DFT results

[ωB97M-V/SMD//B3LYP-D4] second intermediate in the aqueous cleavage of the B-O bond of B(OH)2-OSi(OH)3 (a cluster model of borosilicate glass) by HF, 1 further explicit water, etchant at 1 mol/L, associative path; at this point: adduct: bond order (Wiberg) of the B–O linkage to the departing fragment = 0.81, IAO partial charge of the central B = 0.98 e, intrinsic atomic orbital (IAO) charge of the departing oxygen = -0.92 e, Wiberg bond index of the newly formed B–F bond = 0.73